Simulation summary

| Crystal | Space group | Theory | Remark | Result |
|---|---|---|---|---|
| FeSi-type chromium monosilicide | - | r2SCAN | the magnetic order is undecided | largest atomic moment 2.05 μB; magnetisation 0.28 T; size of the spin polarisation at Fermi level 6 %; lead of parallel spins over the best other order -20 meV per magnetic atom |
| NiAsO4 | I41md, #109 | r²SCAN+U | - | largest atomic moment 1.16 μB; magnetisation 0.21 T; lead of parallel spins over the best other order 71 meV per magnetic atom |
| TmScIn | P63/mmc | r2SCAN | 4f moments left out | largest atomic moment 0.27 μB; magnetisation 0.12 T; size of the spin polarisation at Fermi level 64 %; lead of parallel spins over the best other order 9 meV per magnetic atom |
| NiSnB2O6 | R-3, #148 | r2SCAN | the magnetic order is undecided | largest atomic moment 1.70 μB; magnetisation 0.25 T; lead of parallel spins over the best other order 0.0 meV per magnetic atom |
| AlCo2La2C | Immm, #71 | r2SCAN | - | largest atomic moment 0.72 μB; magnetisation 0.00 T; size of the spin polarisation at Fermi level 0.00 %; lead of parallel spins over the best other order -13 meV per magnetic atom |
| FeTaAs | Pnma, #62 | r2SCAN | - | largest atomic moment 1.49 μB; magnetisation 0.00 T; size of the spin polarisation at Fermi level 0.00 %; lead of parallel spins over the best other order -54 meV per magnetic atom |
| GdZnGa3 | Pm-3m | r²SCAN+rVV10 | the magnetic order is undecided | largest atomic moment 7.10 μB; magnetisation 0.29 T; size of the spin polarisation at Fermi level 1 %; lead of parallel spins over the best other order -17 meV per magnetic atom |
| VFeAs2 | P21/m | r2SCAN | - | largest atomic moment 2.58 μB; magnetisation 0.00 T; size of the spin polarisation at Fermi level 0.00 %; lead of parallel spins over the best other order -64 meV per magnetic atom |
| Lu2Y | R-3m | r2SCAN | the magnetic order is undecided | largest atomic moment 0.30 μB; magnetisation 0.20 T; size of the spin polarisation at Fermi level 5 %; lead of parallel spins over the best other order 2 meV per magnetic atom |
| YCrO4 (yttrium chromate(V)) | I41/amd, #141 | r²SCANh | - | largest atomic moment 0.77 μB; magnetisation 0.00 T; lead of parallel spins over the best other order -2 meV per magnetic atom |
| Fe4LaRbAs4 | P4/mmm, #123 | r2SCAN | - | largest atomic moment 2.83 μB; magnetisation 0.00 T; size of the spin polarisation at Fermi level 0.00 %; lead of parallel spins over the best other order -175 meV per magnetic atom |
| C14 Be2V | - | r2SCAN | the magnetic order is undecided | largest atomic moment 0.71 μB; magnetisation 0.00 T; size of the spin polarisation at Fermi level 0.00 %; lead of parallel spins over the best other order 0.0 meV per magnetic atom |
| PdCo3O6 | P2/m, #10 | r2SCAN | - | largest atomic moment 2.52 μB; magnetisation 0.00 T; lead of parallel spins over the best other order -54 meV per magnetic atom |
| CuV | P21/m, #11 | r2SCAN | - | largest atomic moment 1.36 μB; magnetisation 0.00 T; size of the spin polarisation at Fermi level 0.00 %; lead of parallel spins over the best other order -78 meV per magnetic atom |
| Ni4Fe5 | I4/mmm, #139 | r2SCAN | - | largest atomic moment 3.00 μB; magnetisation 1.95 T; size of the spin polarisation at Fermi level 34 %; lead of parallel spins over the best other order 103 meV per magnetic atom |
| iron triantimonide skutterudite | - | r2SCAN | - | largest atomic moment 1.70 μB; magnetisation 0.00 T; size of the spin polarisation at Fermi level 0.00 %; lead of parallel spins over the best other order -42 meV per magnetic atom |